a learned potential (on structures that it relaxed and DFT didn't) gives NaCd12In (Fm-3c) (ion: Cd, by: vacancy, directions: 1) an E$_m$(V_Cd) along the lowest-barrier path (MLIP) of 0.09 eV.